Calculated properties

Q: What does r²SCAN give for NiRhZn3 [Cmcm, orthorhombic]?
A: The Drude plasma frequency is 4.53 eV, the √⟨v_F²⟩ is 5.77 ×10⁵ m/s, the figure of merit ρ0λ is 16.4 ×10⁻¹⁶ Ω m², the lowest plasma frequency ωp is 4.30 eV, the highest plasma frequency ωp in any direction is 4.83 eV and the product of resistivity and electron mean free path along the most favourable axis is 14.0 ×10⁻¹⁶ Ω m².